Simulation summary

Vanadium incorporated on the In sublattice in c-In2O3 (charge 0, spin 1, on the In site with 6 O at a mean 2.19 Å, about C2 symmetry, nucleus: V with 6 O at 2.02 to 2.15 Å, part of the defect and with the most spin) was studied in DD-PBE0 on HSE06 geometries (remark: not checked against measurements), where its CQ(⁵¹V) equals 6.53 MHz.